Simulation summary

We ran HSE06 ΔSCF on r2SCAN+rVV10 geometries on a surface As atom (bonded to 3 Ga, and to Ta of the adsorbate; 0.2 Å below the adsorbate-free surface's top heavy atom) beside intact adsorbed TaCl5 on bare, unpassivated (110) GaAs (coverage = 0.74/nm2) (remark: its lab check passed, but had no case like this; its calibration, in a metal, may not carry over) and found that its As 3d5/2 core-level binding energy (CLBE, from the surface's pre-adsorption vacuum level, aligned to one measured peak) is 45.95 eV.